Computed values

The reaction [C4H9S]* + MoCl5 → Cl* + [C4H9S]MoCl4 at a full inhibitor layer of butanethiol (bound by BuSH + F* → C4H9S* + HF; 4.2 per nm²), less one molecule per cell, on amorphous HfO2 with 6.7 F per nm² (1.19 nm² cell) was studied in rev-vdW-DF2//r2SCAN+rVV10 (remark: not checked against measurements; one patch of a glass that a learned potential made; the slab has a lower form), where its ΔE_r for forming the adsorbed products from the non-interacting reactants equals -1.07 eV and its ΔE_r for non-interacting reactants going to non-interacting products equals -0.25 eV.